[r2SCAN on r2SCAN+rVV10 geometries] adsorbate-free Mo(110), surface Mo atom (bonded to 10 Mo, and to Cl of the adsorbate; level with the adsorbate-free surface's top heavy atom; one of 5 alike) beside the adsorbed product of the step SiCl4 → SiCl3* + Cl*, surface coverage 0.89 nm⁻² (remark: the product may have lower forms): Bader atomic charge q(Mo) in the electronic ground state = 0.12 e, final-state Bader charge of Mo, including the core-hole charge = -0.30 e, spread of the Mo 3d5/2 initial-state shifts across like atoms (highest minus lowest) = 0.08 eV